1. 3C-SiC (#216), substitutional Co impurity at the C site (Co_C), charge +2, 1 unpaired electron, Co relaxed off the site, like an interstitial beside a vacancy, no free-carrier scattering: PBEsol (partly with r2SCAN force constants) + T-matrix and Boltzmann transport (remark: the same calculation in r2SCAN missed its lab check on dopants that give free carriers; the defect's scattering is probably a little low; leaves out scattering by the defect's spin or reorientation; may not be converged in the phonon mesh; rough, as it's largely extrapolated to long waves; from a small supercell, whose images affect the defect strongly; the force constants are rough; sensitive to a small gap between the defect's levels) k_L (300 K, defect conc. 1e21 cm⁻³) 54.5 W/m-K